Simulation summary

Within HSE06, cubic BaSrCaFeS6 (F-43m) is found to have a V/N of 24 Å3/atom.
tetragonal BaRhIrSn2 (I-4m2) was studied in PET-OMat-S (machine-learned potential), where its V/N equals 25 Å3/atom.
orthorhombic Ga2AlAsSb2 (Imm2) was studied in r2SCAN, where its V/N equals 27 Å3/atom.
Within r2SCAN+D3(BJ), trigonal W3MoS3Se5 (P3m1) (-1% biaxial strain in the (0001) plane) is found to have a V/N of 19 Å3/atom.
Within r2SCAN, tetragonal RbLi2H3 (I4/mmm) is found to have a V/N of 13 Å3/atom.
trigonal BaCd2N2 (P-3m1) was studied in PET-OMAD-S (machine-learned potential), where its V/N equals 17 Å3/atom.
Within PBEsol, zincblende Si0.5Ge0.5 (+2.25% uniaxial strain along [110]) is found to have a V/N of 22 Å3/atom.
cubic NaAu3SnTe4 (P-43m) was studied in SevenNet-l3i5 (machine-learned potential), where its V/N equals 34 Å3/atom.
Within PET-OMAD-S (machine-learned potential), rhombohedral AuAlS2 (R-3m) is found to have a V/N of 19 Å3/atom.
HgZn2S3 (R3m) was studied in Stillinger-Weber (force field), where its V/N equals 21 Å3/atom.
Within HSE12s, SnGeSeTe (P4mm) (remark: doubtful: the cell's symmetry or starting geometry may have kept it from a lower structure) is found to have a V/N of 28 Å3/atom.
Within rMS-RPBEl, cubic Ba2AlNbO6 (Fm-3m) is found to have a V/N of 13 Å3/atom.
CaMnCr4Se8 (F-43m) (+1% uniaxial strain along [111]) was studied in PET-OMat-S (machine-learned potential), where its V/N equals 23 Å3/atom.
Within r2SCAN+D3(BJ), rhombohedral Lu2ZrN2 (R-3m) is found to have a V/N of 16 Å3/atom.
tetragonal Ba2HfS4 (I4/mmm) was studied in LDA, where its V/N equals 26 Å3/atom.
Within PET-MAD-S 1.6 (machine-learned potential), orthorhombic ordered In0.2Al0.8N (Imm2) (-3% biaxial strain in the (001) plane) is found to have a V/N of 11 Å3/atom.
Sc2TeS (P63/mmc) was studied in SCAN, where its V/N equals 21 Å3/atom.
tetragonal ordered Mg0.2Cd0.8Se (I-4) was studied in PET-OMAD-S+D3(BJ) (machine-learned potential), where its V/N equals 27 Å3/atom.
monoclinic NaAlSe2 (C2/c) (-1.6% biaxial strain in the (001) plane) was studied in r2SCAN, where its V/N equals 25 Å3/atom.
Sc2InGaN4 (P2/m) was studied in r2SCAN, where its V/N equals 11 Å3/atom.
tetragonal BeZnSi2Sb4 (I-4) was studied in HSE06, where its V/N equals 26 Å3/atom.
rhombohedral ReB3 (R-3m) was studied in MACE-MPA-0 (machine-learned potential), where its V/N equals 9 Å3/atom.
cubic Ca2VO4 (Fd-3m) was studied in r2SCAN, where its V/N equals 13 Å3/atom.
orthorhombic CaCuAg (Imma) was studied in r2SCAN+rVV10, where its V/N equals 19 Å3/atom.
orthorhombic MgScTiCSn (Pmmm) (+1.5% uniaxial strain along [010]) was studied in MACE-MPA-0 (machine-learned potential), where its V/N equals 17 Å3/atom.
Within HSE06, monoclinic Bi3Tl3Se2STe3 (Cm) is found to have a V/N of 32 Å3/atom.
cubic Ba4PoTe3 (Pm-3m) was studied in r2SCAN+D4, where its V/N equals 44 Å3/atom.
tetragonal Mg3SnTe4 (P4/mmm) was studied in PET-OMat-S (machine-learned potential), where its V/N equals 28 Å3/atom.
triclinic Pd4AuIn (P-1) was studied in SG4, where its V/N equals 16 Å3/atom.
monoclinic V8NiPd3 (C2/m) was studied in SG4, where its V/N equals 13 Å3/atom.
Within r2SCAN, rhombohedral ordered Sc0.5In0.5N (R-3m) (+0.8% biaxial strain in the (0001) plane) is found to have a V/N of 12 Å3/atom.
Within WC, tetragonal KNaLi2Se2 (P4mm) is found to have a V/N of 22 Å3/atom.